Simulation summary

hybrid DFT (HSE06) gives 8H-silicon carbide (+5.4% shear strain between [11-20] and [1-100]) a ⟨dNN⟩ of 1.864 Å, a minimum first-shell coordination distance d_min of C of 1.863 Å and a distance from carbon to the furthest atom in its first coordination sphere of 1.902 Å.
DFT (r2SCAN) gives TaPt3 (Fm-3m) (on the lattice of TaCu3) a ⟨dNN⟩ of 2.566 Å and a mean bond length between the Pt site and its 8 nearest neighbours of 2.566 Å.
DFT (r2SCAN) gives TcCuF6 (R-3) a ⟨dNN⟩ of 1.930 Å, a length of lattice vector c of 13.91 Å and a mean bond length between the Cu site and its 6 nearest neighbours of 2.043 Å.
r²SCAN+D3(BJ) gives ReSSe5Ti2 (Cm, no. 8) (on the lattice of Mo2ReSSe5) a ⟨dNN⟩ of 2.443 Å and a mean bond length between the Ti site and its 6 nearest neighbours of 2.509 Å.
DFT (PBEsol) predicts that AlAuSe2 (I-42d, no. 122) (on the lattice of AgAlSe2) has a ⟨dNN⟩ of 2.463 Å and a mean bond length between the Au site and its 4 nearest neighbours of 2.592 Å.
DFT (r2SCAN) gives Ta2Cu (Fmmm) (on the lattice of Ta2Au) a ⟨dNN⟩ of 2.828 Å and a mean bond length between the Cu site and its 12 nearest neighbours of 2.911 Å.
DFT (r2SCAN) predicts that Ag9Li (P4/m, no. 83) (on the lattice of Ag9Cu) has a ⟨dNN⟩ of 2.852 Å and a mean bond length between the Li site and its 12 nearest neighbours of 2.853 Å.
DFT (r2SCAN) gives Hf3Mn2Pd (P4/mmm, no. 123) (+2% biaxial strain in the (110) plane, other dimensions held) a ⟨dNN⟩ of 2.729 Å, a minimum first-shell coordination distance d_min of Hf of 2.672 Å and a distance from hafnium to the furthest atom in its first coordination sphere of 3.221 Å.